Calculated properties

amorphous In-Zn oxide (In:Zn = 1:3), O atom (bonded to 4 Zn; 3.68 Å from the defect) at an O vacancy holding two H (charge +2; as one H on metal and a hydroxyl; the missing O was bonded to 2 In and 2 Zn; nearest metals Zn at 1.8 Å, Zn at 2.3 Å, In at 2.5 Å, In at 2.6 Å and Zn at 2.8 Å) by DFT (r2SCAN) (remark: such values missed their lab check; a learned potential made the glass) -> ¹⁷O QCC (C_Q) 1.59 MHz, EFG tensor asymmetry 0.34
a-In–Ga–Zn–O with cation ratio In:Ga:Zn = 2:1:1, O atom (neighbours Ga at 1.83 Å (which has 4 O), Zn at 1.94 Å (4 O), In at 2.10 Å (5 O); 3.05 Å from the defect) at an O vacancy (charge +2; the missing O was bonded to 1 In, 2 Ga and 1 Zn; nearest metals Ga at 2.1 Å, Ga at 2.2 Å, In at 2.7 Å, Ga at 3.0 Å and Zn at 3.1 Å) by HSE06 on r²SCAN geometries (remark: such values missed their lab check; a learned potential made the glass; includes a lasting rearrangement of the glass; the sign means little, as η is near 1) -> ¹⁷O QCC (C_Q) 4.15 MHz, EFG tensor asymmetry 0.96
amorphous InGaZnO4 generated with a cooling rate of 270 K/ps, O atom (bonded to 3 In and 1 Zn; 3.32 Å from the defect) at an O vacancy holding one H (charge +1; as H on metal; the missing O was bonded to 2 In and 2 Ga; nearest metals Ga at 1.8 Å, In at 2.1 Å, Ga at 2.3 Å, In at 2.5 Å and In at 3.6 Å) by HSE06 on r²SCAN geometries (remark: such values missed their lab check; a learned potential made the glass; the sign means little, as η is near 1) -> ¹⁷O QCC (C_Q) -1.93 MHz
amorphous ternary oxide containing gallium and zinc in a mole ratio of 1 to 2, O atom (neighbours Ga at 1.86 Å (which has 4 O), Ga at 1.88 Å (4 O), Zn at 2.02 Å (4 O); 3.78 Å from the defect) at an O vacancy (charge 0; the missing O was bonded to 1 Ga and 2 Zn; nearest metals Zn at 1.4 Å, Ga at 1.5 Å, Zn at 2.2 Å, Ga at 3.2 Å and Ga at 3.5 Å) by DFT (r2SCAN) (remark: such values missed their lab check; a learned potential made the glass; the sign means little, as η is near 1) -> ¹⁷O QCC (C_Q) -4.34 MHz, EFG tensor asymmetry 0.97